Relaxed structures from a DFT study of P on C's site at the C core of the 30° Shockley partial in SiC (F-43m)

They can include metastable forms and reference structures, such as a clean host or a free molecule. Learned potentials proposed many of the starting structures, and made any amorphous part.

The defect in the dipole's cell (C287PSi288, charge -1), relaxed in r2SCAN:
576
Lattice="16.4965 -15.1155 0.7512 15.6266 15.1155 -0.6638 0 0 12.3218" pbc="T T T"
C 9.609 7.236 -0.277
Si 20.34 5.342 -0.169
C 20.322 7.222 -0.173
Si 11.404 7.858 -0.193
Si 22.092 7.851 -0.229
C 11.423 9.751 -0.172
Si 13.284 2.832 -0.097
C 13.228 4.716 -0.148
C 18.574 4.713 -0.128
Si 15.007 5.339 -0.127
C 14.988 7.226 -0.136
Si 16.765 7.847 -0.131
C 16.768 9.736 -0.105
Si 13.216 10.371 -0.11
Si 18.542 10.355 -0.122
C 18.563 12.244 -0.067
Si 11.705 0.307 0.025
C 13.265 12.262 -0.038
Si 15.06 12.897 -0.017
C 10.006 -0.358 0.082
Si 10.005 -2.254 0.227
Si 20.632 -2.187 0.177
C 22.52 -5.331 0.314
C 8.276 -3.01 0.345
C 24.321 -2.759 0.331
Si 8.261 -4.839 0.357
Si 24.312 -4.679 0.384
C 6.462 -5.397 0.455
Si 4.698 -2.248 0.553
Si 26.145 -2.174 0.65
C 4.722 -0.337 0.651
Si 3.022 0.32 0.736
C 31.676 -0.322 0.845
Si 29.921 0.318 0.897
C 3.231 2.211 0.916
C 26.302 -0.285 0.953
Si 5.047 2.848 0.969
Si 26.523 2.893 1.137
C 5.097 4.728 1.054
P 7.363 -0.446 1.203
C 26.547 4.764 1.17
Si 6.909 5.328 1.185
Si 8.711 7.876 1.238
C 8.821 2.199 1.324
C 24.752 2.347 1.255
C 10.538 4.727 1.324
Si 22.995 5.383 1.286
C 22.985 7.252 1.296
Si 21.272 2.842 1.398
Si 10.606 2.851 1.383
C 15.905 4.71 1.422
C 21.236 4.727 1.363
Si 12.328 5.346 1.377
Si 17.678 5.333 1.413
C 12.308 7.234 1.361
C 17.654 7.218 1.405
Si 19.427 7.836 1.379
Si 14.095 7.853 1.402
C 14.104 9.744 1.43
C 19.417 9.715 1.402
Si 15.888 10.367 1.447
C 23.088 -0.31 1.488
Si 19.603 0.317 1.547
C 14.187 2.196 1.469
C 19.518 2.204 1.461
Si 15.958 2.823 1.469
C 15.928 12.259 1.51
Si 17.71 12.892 1.501
C 12.539 -0.325 1.617
C 17.849 -0.319 1.58
Si 14.297 0.308 1.581
Si 9.26 0.383 1.609
Si 24.726 0.527 1.591
C 14.399 -12.903 1.694
Si 16.181 -12.269 1.674
C 16.231 -10.381 1.733
Si 18.017 -9.75 1.745
Si 16.226 -4.719 1.74
C 16.178 -2.835 1.688
Si 12.625 -2.211 1.706
Si 17.947 -2.204 1.683
Si 12.692 -9.737 1.781
C 12.694 -7.858 1.799
C 18.033 -7.863 1.767
Si 14.469 -7.231 1.768
Si 19.821 -7.234 1.801
C 14.45 -5.348 1.755
C 19.813 -5.345 1.781
Si 10.898 -4.74 1.817
Si 21.6 -4.711 1.827
C 10.861 -2.854 1.78
C 21.558 -2.823 1.761
Si 23.334 -2.16 1.784
C 23.416 -7.881 1.916
Si 9.141 -7.256 1.897
C 9.128 -5.385 1.909
Si 7.35 -2.509 1.895
C 25.219 -5.328 1.961
Si 5.558 -4.802 2.016
Si 27.024 -4.727 2.109
C 5.557 -2.931 2.053
C 27.064 -2.832 2.186
Si 5.594 0.384 2.212
Si 28.878 -2.217 2.262
C 2.18 -0.325 2.28
Si 0.429 0.316 2.328
C 29.026 -0.322 2.416
Si 27.292 0.323 2.503
C 5.951 2.205 2.528
C 27.378 2.224 2.646
Si 25.662 5.382 2.733
Si 7.819 2.761 2.79
Si 23.89 2.945 2.824
C 7.811 4.671 2.761
C 23.878 4.798 2.815
Si 9.608 5.331 2.838
C 9.608 7.233 2.805
C 22.165 2.224 2.938
C 13.224 4.711 2.933
Si 20.342 5.344 2.911
C 14.987 7.225 2.945
C 20.323 7.226 2.908
Si 11.403 7.858 2.888
Si 22.095 7.855 2.855
C 11.419 9.754 2.91
Si 22.222 0.331 3.038
C 11.495 2.188 2.967
C 16.86 2.197 3.02
Si 13.277 2.825 2.99
Si 18.62 2.829 2.996
C 18.575 4.714 2.952
Si 15.004 5.337 2.955
Si 16.766 7.848 2.951
C 16.773 9.738 2.976
Si 13.212 10.371 2.973
Si 18.55 10.359 2.961
C 13.256 12.264 3.046
C 18.588 12.254 3.013
C 15.199 -0.322 3.127
C 20.488 -0.31 3.115
Si 16.95 0.311 3.107
Si 15.05 12.896 3.066
C 17.054 -12.904 3.204
Si 18.847 -12.269 3.217
C 13.517 -2.843 3.247
C 18.857 -2.833 3.247
Si 15.278 -2.205 3.217
C 9.85 -0.347 3.246
Si 11.639 0.306 3.154
Si 13.526 -12.265 3.254
C 13.568 -10.377 3.305
C 18.904 -10.382 3.285
Si 20.698 -9.751 3.34
Si 15.346 -9.747 3.283
C 15.357 -7.862 3.304
Si 17.137 -7.231 3.304
C 11.79 -5.36 3.343
C 17.123 -5.348 3.289
Si 13.558 -4.723 3.296
Si 18.903 -4.717 3.304
Si 9.966 -2.228 3.318
Si 20.629 -2.194 3.262
C 10.035 -7.869 3.412
C 20.721 -7.861 3.355
Si 11.806 -7.236 3.352
Si 22.516 -7.233 3.429
C 22.522 -5.328 3.394
C 24.331 -2.749 3.408
C 6.457 -5.385 3.54
Si 8.232 -4.772 3.47
Si 24.315 -4.675 3.464
C 8.203 -2.856 3.485
Si 4.746 -2.254 3.638
Si 26.175 -2.186 3.729
C 4.883 -0.351 3.759
Si 3.097 0.31 3.834
C 31.648 -0.323 3.932
C 26.418 -0.318 4.045
Si 29.899 0.318 3.988
Si 24.771 0.525 3.955
C 3.246 2.204 3.998
Si 5.054 2.843 4.072
C 5.098 4.727 4.139
Si 26.537 2.9 4.222
C 24.782 2.34 4.341
C 26.553 4.768 4.251
Si 6.908 5.327 4.266
Si 8.709 7.875 4.319
C 8.75 2.126 4.415
C 10.517 4.694 4.406
C 21.235 4.728 4.444
Si 22.994 5.385 4.374
C 12.301 7.223 4.441
C 22.985 7.252 4.378
C 14.189 2.194 4.548
C 19.514 2.204 4.542
Si 10.562 2.797 4.471
Si 15.96 2.822 4.549
Si 21.268 2.843 4.482
C 15.906 4.71 4.502
Si 12.314 5.328 4.458
Si 17.679 5.335 4.493
C 17.657 7.221 4.486
Si 14.091 7.847 4.482
Si 19.431 7.843 4.46
C 14.103 9.739 4.509
C 19.426 9.726 4.485
Si 15.887 10.365 4.526
C 23.197 -0.274 4.594
Si 14.305 0.307 4.649
Si 19.592 0.317 4.637
C 15.927 12.257 4.586
Si 17.709 12.892 4.576
C 12.556 -0.332 4.68
C 17.842 -0.319 4.665
C 14.392 -12.902 4.776
Si 16.175 -12.268 4.756
C 16.229 -10.38 4.814
Si 18.015 -9.747 4.827
C 18.033 -7.86 4.848
C 14.451 -5.349 4.838
Si 16.226 -4.72 4.822
C 10.867 -2.863 4.84
C 16.177 -2.836 4.771
C 21.575 -2.809 4.841
Si 12.626 -2.218 4.779
Si 17.945 -2.205 4.766
Si 8.942 0.264 4.829
Si 12.696 -9.734 4.863
C 12.695 -7.856 4.882
Si 14.471 -7.23 4.85
Si 19.823 -7.231 4.883
C 19.817 -5.34 4.862
Si 10.902 -4.744 4.888
Si 21.606 -4.704 4.908
Si 23.363 -2.143 4.872
C 23.416 -7.881 4.996
Si 9.142 -7.262 4.964
C 9.136 -5.397 4.967
C 25.218 -5.328 5.043
Si 5.572 -4.776 5.106
Si 7.337 -2.302 5.114
Si 27.021 -4.728 5.195
C 5.574 -2.902 5.155
C 27.058 -2.834 5.28
C 2.177 -0.326 5.338
Si 28.871 -2.211 5.351
Si 0.43 0.317 5.392
Si 5.711 0.301 5.386
C 29.001 -0.316 5.519
Si 27.246 0.335 5.603
C 5.949 2.183 5.61
C 7.335 -0.489 5.672
C 27.377 2.229 5.732
C 7.806 4.675 5.842
Si 25.659 5.383 5.813
Si 7.797 2.766 5.872
Si 23.895 2.904 5.893
C 23.882 4.776 5.891
Si 9.604 5.326 5.918
C 9.607 7.231 5.885
Si 22.093 7.856 5.934
C 11.502 2.183 6.041
C 22.162 2.225 6.014
C 13.224 4.711 6.013
C 18.574 4.714 6.033
Si 15.003 5.336 6.035
Si 20.341 5.344 5.992
C 14.987 7.224 6.025
C 20.323 7.225 5.988
Si 16.765 7.848 6.031
Si 11.402 7.854 5.968
C 11.422 9.749 5.989
Si 18.545 10.359 6.04
Si 22.256 0.342 6.101
C 16.858 2.197 6.102
Si 13.276 2.825 6.065
Si 18.619 2.829 6.077
C 16.77 9.736 6.057
Si 13.215 10.369 6.052
C 18.564 12.246 6.094
C 13.263 12.261 6.124
Si 15.057 12.896 6.145
C 15.187 -0.322 6.211
C 20.505 -0.304 6.178
Si 11.676 0.299 6.204
Si 16.943 0.311 6.19
C 17.054 -12.904 6.281
Si 13.525 -12.265 6.338
Si 18.848 -12.268 6.297
C 13.51 -2.841 6.33
C 18.86 -2.831 6.326
Si 15.273 -2.205 6.299
Si 20.633 -2.187 6.338
C 9.979 -0.368 6.274
C 13.568 -10.378 6.387
C 18.904 -10.381 6.363
Si 20.699 -9.754 6.423
Si 15.346 -9.747 6.365
C 15.358 -7.863 6.386
C 20.72 -7.863 6.437
Si 11.803 -7.234 6.434
Si 17.137 -7.231 6.385
C 11.784 -5.356 6.426
C 17.125 -5.348 6.37
Si 13.555 -4.721 6.378
Si 18.904 -4.715 6.384
Si 9.996 -2.254 6.391
C 10.029 -7.861 6.494
Si 22.514 -7.235 6.509
C 22.52 -5.331 6.476
Si 8.257 -4.82 6.532
Si 24.312 -4.679 6.546
C 8.277 -2.997 6.526
C 24.321 -2.759 6.492
C 6.464 -5.392 6.617
Si 4.7 -2.235 6.715
Si 26.145 -2.174 6.812
C 4.726 -0.337 6.827
Si 3.037 0.321 6.913
C 31.669 -0.323 7.009
C 26.302 -0.286 7.114
Si 29.918 0.318 7.059
C 3.231 2.212 7.08
Si 5.055 2.827 7.143
C 5.097 4.717 7.222
Si 26.523 2.892 7.298
C 26.548 4.762 7.331
Si 6.907 5.324 7.347
C 7.366 -0.501 7.429
C 24.752 2.346 7.416
Si 22.996 5.385 7.447
Si 8.71 7.873 7.399
C 8.786 2.146 7.475
Si 10.573 2.81 7.542
C 10.525 4.702 7.484
C 21.237 4.728 7.524
Si 12.317 5.332 7.537
C 12.303 7.225 7.522
C 22.986 7.254 7.457
Si 19.432 7.846 7.539
C 23.088 -0.31 7.65
C 14.184 2.195 7.629
C 19.518 2.205 7.622
Si 15.957 2.823 7.63
Si 21.272 2.843 7.559
C 15.905 4.71 7.583
Si 17.679 5.336 7.574
C 17.658 7.223 7.566
Si 14.092 7.848 7.563
C 14.103 9.741 7.591
C 19.43 9.73 7.561
Si 15.888 10.366 7.608
C 17.851 -0.319 7.742
Si 9.009 0.271 7.724
Si 14.292 0.307 7.741
Si 19.605 0.318 7.708
C 15.927 12.258 7.671
Si 17.711 12.893 7.66
Si 16.179 -12.269 7.837
C 16.179 -2.836 7.85
Si 17.949 -2.204 7.844
C 12.536 -0.327 7.776
Si 24.725 0.527 7.752
C 14.397 -12.902 7.856
C 16.23 -10.381 7.895
Si 12.693 -9.737 7.942
Si 18.016 -9.75 7.908
C 18.032 -7.862 7.929
Si 14.47 -7.231 7.93
C 14.452 -5.35 7.917
C 19.813 -5.345 7.943
Si 16.227 -4.72 7.901
C 10.863 -2.857 7.94
C 21.558 -2.823 7.922
Si 12.622 -2.213 7.867
Si 23.334 -2.16 7.945
C 12.695 -7.859 7.961
Si 19.821 -7.233 7.964
Si 10.898 -4.739 7.978
Si 21.6 -4.711 7.988
Si 7.361 -2.307 8.001
C 23.415 -7.883 8.077
Si 9.141 -7.254 8.058
C 9.131 -5.386 8.069
C 25.219 -5.33 8.122
Si 5.576 -4.766 8.172
C 5.587 -2.892 8.203
Si 27.023 -4.728 8.27
C 27.063 -2.834 8.347
Si 5.789 0.277 8.278
Si 28.877 -2.217 8.423
C 2.173 -0.327 8.438
Si 0.428 0.316 8.489
C 29.024 -0.323 8.577
Si 27.291 0.323 8.665
C 5.987 2.153 8.673
C 27.377 2.224 8.808
Si 7.818 2.754 8.935
C 7.813 4.668 8.92
Si 25.663 5.382 8.893
Si 23.89 2.946 8.985
C 23.879 4.798 8.976
Si 9.607 5.326 8.996
C 9.608 7.23 8.965
Si 11.402 7.856 9.048
Si 22.095 7.863 9.013
C 11.489 2.186 9.123
C 22.165 2.225 9.099
Si 13.271 2.822 9.147
C 13.222 4.709 9.093
C 18.576 4.716 9.112
Si 15.003 5.336 9.115
Si 20.342 5.347 9.071
C 14.988 7.224 9.105
C 20.325 7.23 9.068
Si 16.767 7.849 9.111
C 16.775 9.739 9.136
C 11.419 9.752 9.07
Si 13.212 10.37 9.133
Si 18.554 10.363 9.118
Si 22.222 0.331 9.199
C 16.86 2.198 9.18
Si 18.62 2.83 9.156
C 13.256 12.263 9.207
C 18.593 12.256 9.171
Si 15.05 12.896 9.226
C 15.201 -0.322 9.284
C 20.489 -0.31 9.276
Si 11.603 0.306 9.284
Si 16.951 0.312 9.267
C 17.054 -12.904 9.366
Si 13.526 -12.265 9.416
Si 18.849 -12.269 9.377
C 18.904 -10.382 9.447
Si 15.345 -9.746 9.445
C 13.518 -2.843 9.406
C 18.857 -2.832 9.409
Si 15.278 -2.205 9.377
Si 20.629 -2.193 9.423
C 9.811 -0.346 9.358
C 13.567 -10.377 9.467
Si 20.7 -9.756 9.501
C 15.356 -7.862 9.466
C 20.721 -7.864 9.517
Si 11.807 -7.236 9.512
Si 17.136 -7.231 9.466
C 11.791 -5.361 9.504
C 17.124 -5.348 9.451
Si 13.559 -4.723 9.457
Si 18.903 -4.716 9.465
Si 9.956 -2.223 9.47
C 10.036 -7.871 9.571
Si 22.515 -7.234 9.589
C 22.522 -5.328 9.555
Si 8.225 -4.749 9.607
Si 24.315 -4.676 9.625
C 8.19 -2.834 9.603
C 24.33 -2.749 9.569
C 6.457 -5.375 9.697
Si 4.755 -2.245 9.783
Si 26.174 -2.186 9.89
C 4.909 -0.349 9.864
Si 3.121 0.307 9.962
C 31.646 -0.323 10.092
Si 29.898 0.318 10.149
Si 24.771 0.525 10.116
C 26.418 -0.318 10.207
C 3.256 2.2 10.153
Si 5.071 2.82 10.209
C 5.104 4.713 10.293
Si 26.536 2.9 10.383
C 26.552 4.769 10.412
Si 6.911 5.325 10.422
C 24.782 2.34 10.502
Si 22.993 5.386 10.533
C 22.985 7.254 10.536
Si 8.71 7.875 10.478
C 8.762 2.137 10.572
Si 10.57 2.805 10.628
Si 21.268 2.844 10.642
C 10.521 4.699 10.567
C 21.235 4.728 10.604
Si 12.317 5.331 10.618
C 12.302 7.225 10.601
C 17.658 7.222 10.646
Si 14.092 7.848 10.642
Si 19.431 7.844 10.62
C 19.426 9.727 10.645
C 14.19 2.196 10.706
C 19.514 2.205 10.702
Si 15.96 2.823 10.708
C 15.907 4.711 10.662
Si 17.68 5.335 10.653
C 14.104 9.74 10.669
Si 15.888 10.365 10.686
C 15.93 12.258 10.745
Si 17.713 12.892 10.73
C 12.551 -0.328 10.817
C 17.842 -0.319 10.826
C 23.197 -0.274 10.756
Si 14.302 0.309 10.799
Si 19.592 0.317 10.798
C 14.392 -12.902 10.937
Si 16.175 -12.268 10.916
C 16.176 -2.835 10.932
Si 12.624 -2.215 10.934
Si 17.945 -2.204 10.926
Si 8.97 0.28 10.934
C 16.228 -10.38 10.976
Si 12.695 -9.734 11.024
Si 18.015 -9.747 10.986
C 12.695 -7.855 11.043
C 18.033 -7.86 11.009
Si 14.47 -7.229 11.011
Si 19.822 -7.23 11.042
C 14.45 -5.348 10.999
C 19.817 -5.34 11.022
Si 10.9 -4.742 11.044
Si 16.226 -4.719 10.983
C 10.862 -2.859 10.996
C 21.575 -2.809 11.002
Si 23.362 -2.143 11.032
Si 9.141 -7.259 11.117
C 9.133 -5.393 11.111
Si 21.606 -4.704 11.068
C 23.416 -7.883 11.155
C 25.218 -5.328 11.203
Si 7.342 -2.327 11.225
Si 5.571 -4.776 11.262
C 5.575 -2.9 11.312
Si 27.022 -4.728 11.355
C 27.058 -2.834 11.441
Si 28.872 -2.211 11.511
C 2.186 -0.325 11.48
Si 0.435 0.316 11.544
Si 5.685 0.309 11.482
C 7.339 -0.481 11.653
C 29.002 -0.316 11.68
Si 27.246 0.336 11.764
C 5.956 2.18 11.771
C 27.377 2.229 11.893
Si 7.809 2.778 12.024
C 7.811 4.68 12.002
Si 25.657 5.385 11.973
Si 23.895 2.904 12.054
C 23.882 4.777 12.051
Si 9.61 5.335 12.076
C 11.511 2.193 12.201
C 22.161 2.225 12.174
Si 18.618 2.828 12.238
C 20.505 -0.304 12.339
Si 16.941 0.311 12.349
Si 22.256 0.342 12.262
C 16.857 2.197 12.262
C 17.058 -12.905 12.439
Si 18.852 -12.27 12.449
C 15.183 -0.32 12.368
Si 13.525 -12.265 12.499
C 13.568 -10.377 12.548
C 18.906 -10.383 12.521
Si 15.346 -9.747 12.526
C 15.357 -7.862 12.547
Si 17.137 -7.231 12.546
C 17.125 -5.347 12.531
Si 13.553 -4.719 12.537
Si 18.904 -4.715 12.545
C 13.507 -2.838 12.488
C 18.86 -2.831 12.487
Si 15.271 -2.204 12.458
Si 20.701 -9.755 12.574
C 20.721 -7.864 12.594
Si 11.801 -7.232 12.594
C 11.781 -5.353 12.585
C 10.026 -7.857 12.652
Si 22.515 -7.235 12.669
